Computed values

DFT (r2SCAN) predicts that a Zn atom (with a share of the trapped electrons; neighbours O at 1.94, 2.12 and 2.13 Å; nearest metal Ga at 2.39 Å; 4.01 Å from the defect) at interstitial H (charge -1; as a hydroxyl; nearest metals Ga at 2.5 Å, Zn at 2.5 Å, Ga at 2.5 Å, Ga at 2.7 Å and Ga at 2.8 Å) in amorphous Ga-Zn oxide (Ga:Zn = 2:1) (remark: a learned potential made the glass; metals trap two of the electrons) has a defect-induced increase in the s-electron population of the atom's sphere of 0.11.
DFT (r2SCAN) gives a Ga atom (with a share of the trapped electrons; neighbours O at 1.86, 1.88 and 2.12 Å; nearest metal Ga at 2.37 Å; 1.75 Å from the defect) at an O vacancy with one H 3.0 Å away (charge -1; as H on metal; the missing O was bonded to 3 Ga; the metals nearest to the vacant site are Ga at 1.0 Å, Ga at 1.8 Å, Ga at 2.5 Å, Ga at 3.0 Å and Ga at 3.2 Å) in amorphous Ga2O3 (remark: a learned potential made the glass; metals trap two of the electrons; includes a lasting rearrangement of the glass) a defect-induced increase in the s-electron population of the atom's sphere of 0.10.
DFT (r2SCAN) gives an In atom (with a share of the trapped electrons; neighbours O at 2.06, 2.13, 2.19 and 2.28 Å; nearest metal In at 2.78 Å; 1.75 Å from the defect) at an O vacancy holding one H (charge -1; as H on metal; the missing O was bonded to 3 In; nearest metals In at 1.7 Å, In at 1.9 Å, In at 2.2 Å, In at 3.3 Å and In at 3.7 Å) in amorphous In-Zn oxide (In:Zn = 2:1) (remark: a learned potential made the glass; it may ionize in a larger cell; metals trap two of the electrons, and in HSE06 such forms are almost never as stable as charge +1) a defect-induced increase in the s-electron population of the atom's sphere of 0.10.
DFT (r2SCAN) gives a Zn atom (with a share of the trapped electrons; neighbours O at 1.91, 1.95 and 2.02 Å; nearest metal In at 2.60 Å; 2.06 Å from the defect) at an O vacancy with one H 3.1 Å away (charge -1; as H on metal; the missing O was bonded to 2 Ga and 1 Zn; the metals nearest to the vacant site are In at 1.8 Å, Zn at 2.1 Å, Ga at 2.7 Å, In at 3.0 Å and Ga at 3.1 Å) in a-InGaZnO (In:Ga:Zn = 1:1:2) (remark: a learned potential made the glass; it may ionize in a larger cell; metals trap two of the electrons, and in HSE06 such forms are almost never as stable as charge +1) a defect-induced increase in the s-electron population of the atom's sphere of 0.05.
DFT (r2SCAN) gives an In atom (with a share of the trapped electrons; neighbours O at 2.14, 2.17, 2.19, 2.21 and 2.32 Å; nearest metal In at 3.00 Å; 2.94 Å from the defect) at interstitial H (charge -1; as a hydroxyl; nearest metals In at 2.3 Å, In at 2.6 Å, In at 2.7 Å, In at 2.9 Å and In at 3.0 Å) in amorphous In2O3 (remark: a learned potential made the glass; metals trap two of the electrons, and in HSE06 such forms are almost never as stable as charge +1; includes a lasting rearrangement of the glass) a defect-induced increase in the s-electron population of the atom's sphere of 0.06.
DFT (r2SCAN) predicts that a Zn atom (with a share of the trapped electrons; neighbours O at 1.94 and 1.94 Å; nearest metal Ga at 2.47 Å; 1.29 Å from the defect) at an O vacancy (charge 0; the missing O was bonded to 1 Ga and 2 Zn; nearest metals Zn at 1.3 Å, Ga at 1.6 Å, Zn at 2.2 Å, Zn at 3.4 Å and Ga at 3.4 Å) in amorphous Ga-Zn oxide (Ga:Zn = 1:2) (remark: a learned potential made the glass) has a defect-induced increase in the s-electron population of the atom's sphere of 0.12.
DFT (r2SCAN) predicts that a Ga atom (with a share of the trapped electrons; neighbours O at 1.88, 1.92 and 1.93 Å; nearest metal Ga at 2.53 Å; 2.83 Å from the defect) at interstitial H (charge -1; as a hydroxyl; nearest metals Ga at 2.5 Å, Ga at 2.6 Å, In at 2.6 Å, Ga at 2.8 Å and In at 2.8 Å) in amorphous In-Ga-O with In:Ga = 1:2 (remark: a learned potential made the glass; metals trap two of the electrons, and in HSE06 such forms are almost never as stable as charge +1; includes a lasting rearrangement of the glass) has a defect-induced increase in the s-electron population of the atom's sphere of 0.08.
DFT (r2SCAN) predicts that an In atom (with a share of the trapped electrons; neighbours O at 2.09, 2.12, 2.27 and 2.54 Å; nearest metal Zn at 2.54 Å; 5.04 Å from the defect) at interstitial H (charge -1; as a hydroxyl; nearest metals Zn at 2.3 Å, Zn at 2.4 Å, Zn at 2.5 Å, Zn at 2.6 Å and In at 2.8 Å) in a-InGaZnO (In:Ga:Zn = 2:1:3) (remark: a learned potential made the glass; metals trap two of the electrons, and in HSE06 such forms are almost never as stable as charge +1; includes a lasting rearrangement of the glass) has a defect-induced increase in the s-electron population of the atom's sphere of 0.17.
DFT (r2SCAN) gives a Zn atom (with a share of the trapped electrons; neighbours O at 2.04, 2.07 and 2.11 Å; nearest metal Zn at 2.67 Å; 1.57 Å from the defect) at an O vacancy with one H 3.4 Å away (charge -1; as H on metal; the missing O was bonded to 1 Ga and 2 Zn; the metals nearest to the vacant site are Zn at 1.6 Å, Zn at 1.7 Å, Zn at 2.1 Å, Zn at 2.2 Å and Zn at 3.3 Å) in a-InGaZnO (In:Ga:Zn = 1:1:4) (remark: a learned potential made the glass; it may ionize in a larger cell; metals trap two of the electrons, and in HSE06 such forms are almost never as stable as charge +1; includes a lasting rearrangement of the glass) a defect-induced increase in the s-electron population of the atom's sphere of 0.07.
DFT (r2SCAN) predicts that a Ga atom (with a share of the trapped electrons; neighbours O at 1.91, 1.94 and 1.95 Å; nearest metal Ga at 2.43 Å; 1.55 Å from the defect) at an O vacancy with one H 2.9 Å away (charge -1; as H on metal; the missing O was bonded to 4 Ga; the metals nearest to the vacant site are Ga at 1.4 Å, Ga at 1.5 Å, Ga at 2.4 Å, Ga at 3.5 Å and Ga at 3.8 Å) in amorphous In-Ga-O with In:Ga = 1:5 (remark: a learned potential made the glass; metals trap two of the electrons, and in HSE06 such forms are almost never as stable as charge +1) has a defect-induced increase in the s-electron population of the atom's sphere of 0.14.
DFT (r2SCAN) gives an In atom (with a share of the trapped electrons; neighbours O at 2.07, 2.17, 2.32 and 2.45 Å; nearest metal Ga at 2.96 Å; 1.64 Å from the defect) at an O vacancy (charge 0; the missing O was bonded to 3 In and 1 Ga; nearest metals In at 1.6 Å, In at 2.0 Å, Ga at 2.4 Å, In at 2.4 Å and In at 3.7 Å) in amorphous In-Ga oxide (In:Ga = 1:1) (remark: a learned potential made the glass) a defect-induced increase in the s-electron population of the atom's sphere of 0.13.
DFT (r2SCAN) predicts that a Ga atom (with a share of the trapped electrons; neighbours O at 1.92, 1.92 and 1.99 Å; nearest metal In at 2.72 Å; 2.61 Å from the defect) at interstitial H (charge -1; as a hydroxyl; nearest metals Ga at 2.3 Å, Ga at 2.4 Å, In at 2.5 Å, Ga at 2.6 Å and In at 2.9 Å) in a-InGaZnO (In:Ga:Zn = 1:2:1) (remark: a learned potential made the glass; metals trap two of the electrons, and in HSE06 such forms are almost never as stable as charge +1; includes a lasting rearrangement of the glass) has a defect-induced increase in the s-electron population of the atom's sphere of 0.10.